Computed values

We ran r²SCAN+rVV10 on a surface O atom (bonded to 3 Ru, and to Hf of the adsorbate; 0.1 Å above the adsorbate-free surface's top heavy atom) beside intact adsorbed Hf(OtBu)4 on (2×2)-O/Ru(0001) (0.25 ML, hcp hollow) (coverage 0.57 × 10¹⁴ cm⁻²) (remark: a bond of the surface opens) and found that its minimum O–Ru bond length is 2.05 Å, its largest bonded O–Ru distance is 2.06 Å and its r(O_surf–Hf_ads) is 2.17 Å.